{"formula": "underdense amorphous InGaZnO₄ of density 5.53 g/cm³", "case": "O atom (bonded to 2 Ga and 1 Zn; 3.10 Å from the defect) at an O vacancy holding one H (charge +1; as H on metal; the missing O was bonded to 3 In and 1 Ga; nearest metals Ga at 1.9 Å, In at 2.5 Å, In at 2.5 Å, In at 2.6 Å and Ga at 3.3 Å)", "xc": "HSE06 on r²SCAN geometries", "remark": "such values missed their lab check; a learned potential made the glass", "¹⁷O quadrupolar coupling constant C_Q [MHz]": 5.95}